the RPA on the bulk modulus (on r²SCAN's orbitals) predicts that K2Ag2HfTe4 [C222] has a bulk modulus by the RPA of 22.1 GPa.

the RPA on the bulk modulus (on r²SCAN's orbitals) gives ordered ScSe0.5S0.5 [R3m, no. 160] a bulk modulus by the RPA of 98.1 GPa.

the RPA on the bulk modulus (on r²SCAN's orbitals) gives rock salt yttrium antimonide a bulk modulus by the RPA of 75 GPa. In experiments on YSb (Fm-3m), the bulk modulus is 66 GPa (NaCl type).

the RPA on the bulk modulus (on r²SCAN's orbitals) gives Zn5Al2S8 [I-4m2, no. 119] a bulk modulus by the RPA of 65.7 GPa.

the RPA on the bulk modulus (on r²SCAN's orbitals) predicts that Hf2CoCuGe2 [P3m1] has a bulk modulus by the RPA of 152 GPa.

the RPA on the bulk modulus (on r²SCAN's orbitals) predicts that chalcopyrite CuGaTe2 [I-42d] has a bulk modulus by the RPA of 55 GPa. As measured, CuGaTe2 (I-42d) has a bulk modulus of 44 GPa (chalcopyrite).

the RPA on the bulk modulus (on r²SCAN's orbitals) gives Ti3Rh2In3 [P-62m, no. 189] a bulk modulus by the RPA of 134 GPa.

the RPA on the bulk modulus (on r²SCAN's orbitals) gives ordered Sc0.25Al0.75N [Cm, no. 8] a bulk modulus by the RPA of 182.6 GPa.

the RPA on the bulk modulus (on r²SCAN's orbitals) predicts that ScPd6Bi [P4/mmm, no. 123] has a bulk modulus by the RPA of 158.9 GPa.

the RPA on the bulk modulus (on r²SCAN's orbitals) gives Mg2ZnSe2S [Cmc21] a bulk modulus by the RPA of 59.4 GPa.

the RPA on the bulk modulus (on r²SCAN's orbitals) gives MnP-type platinum silicide a bulk modulus by the RPA of 194 GPa.

the RPA on the bulk modulus (on r²SCAN's orbitals) predicts that Ag2HgSiTe3Se [Cm] has a bulk modulus by the RPA of 36.2 GPa.